According to PET-MAD-S 1.6+D3(BJ) (machine-learned potential), a neutral Ag-site vacancy in AgCuHgGeTe$_{4}$ (space group I$\bar{4}$) (32-atom cell, from the pure elements) has an energy of formation of 0.31 eV.